Simulation summary

crystal & case & method & remark & energy of the crystal that it was cut from relative to the bulk wurtzite (P63mc) phase [meV per cation] \\
\hline
a free-standing (100) film of 8 cation layers cut from rock salt (Fm-3m) GaN & 2×2 cell, with 2 H2O taken up on each face per 36 Å² cell & r2SCAN+rVV10 & not checked against measurements & 867.8 \\